DFT results

BEEF-vdW run on ZnCdC2N4 in R-3m, 1 + 1 superlattice finished: strong-absorption edge at α = 10 × 10⁴ cm⁻¹ = 3.751 eV, reflectance (589 nm) = 15.82 %, refractive index at 589 nm = 2.321, extinction coefficient k at 589 nm = 0.000, refractive index at 193 nm = 2.080, extinction coefficient k at 193 nm = 1.059
HSE06+BSE run on tetragonal NbO4Y finished: E_B of the lowest-lying direct exciton = 0.951 eV, lowest optically allowed excitonic transition energy = 4.892 eV, strong-absorption edge at α = 10 × 10⁴ cm⁻¹ = 5.127 eV, reflectance (589 nm) = 14.11 %, refractive index at 589 nm = 2.203
PET-MAD-S 1.6 (machine-learned potential) run on PdPtIn3Ga in Cmme, 1 + 1 superlattice finished: θ_D from the mean sound velocity = 169.0 K
GGA-PBEsol run on Gd4BiSbO4 in P4/mmm, 1 + 1 superlattice finished: ΔE_f = -2.7 eV/atom
r²SCAN run on monoclinic AgAuBi2CuIn in Pm, No. 6, 2:2 superlattice finished: ΔE_f = 0.0 eV/atom
optB88-vdW run on MnCrS4 in P-3m1, 2 + 2 superlattice finished: electronic density of states near the Fermi level (within about 0.4 eV) = 0.324 states/eV per atom, spin polarisation in the vicinity of the Fermi level = 61.84 %, max. atomic spin moment m_s = 1.162 Bohr magnetons
MS0 run on tetragonal FePTa4 in P4/mcc, No. 124 finished: electronic density of states near the Fermi level (within about 0.4 eV) = 0.754 states/eV per atom
HSE06+D3 run on Ga2Mg2S5, 2D form, parallel-stacked bilayer, S on top of Ga finished: computed bandgap = 2.5 eV
r2SCAN-L run on Cr8InGa in P4/n, 2 + 2 superlattice finished: reflectance (589 nm) = 64.78 %, refractive index at 589 nm = 4.859, extinction coefficient k at 589 nm = 4.568, refractive index at 193 nm = 1.533, extinction coefficient k at 193 nm = 2.444
HLE17 run on trigonal C2In2MnMo3 in P3m1, No. 156 finished: magnetic moment = 0.3 μ_B/atom
GFN1-xTB (tight binding) run on zinc-blende SiGe in F-43m finished: calculated Vickers hardness (empirical relation) = 5.945 GPa, polycrystalline P-wave velocity = 5.973 km s⁻¹, polycrystalline shear wave velocity = 3.301 km s⁻¹, θ_D from the mean sound velocity = 384.2 K
optPBE-vdW run on TiCoNiAl2 in Pc, 2 + 2 superlattice (remark: doubtful: it includes the strain energy of another functional's geometry) finished: ΔE_f = -0.2 eV/atom
PET-OMAD-S (machine-learned potential) run on tetragonal Ta2W in P4/mmm, No. 123 finished: ΔE_f = -0.1 eV/atom
r²SCAN run on NiPdB in P4/mbm, 1 + 1 superlattice finished: volume = 10 Å3/atom
r²SCAN run on tetragonal OSr2Te in P4/nmm, No. 129 finished: hole effective mass m_h* harmonically averaged over directions = 0.711 m0
r2SCAN+rVV10 run on tetragonal CoNb6Rh in P-4m2, No. 115, 2:2 superlattice finished: volume = 16 Å3/atom